Simulation summary

bare (111)-oriented iridium surface, W atom (bonded to 6 C) of intact adsorbed W(CO)6, coverage 0.98 per nm² by r2SCAN+rVV10 (remark: at best metastable, as a reacted form is lower) -> shortest W-C bond distance 2.01 Å, distance from W to its farthest bonded C neighbor 2.18 Å, z − z(top heavy atom of the adsorbate-free surface) 2.8 Å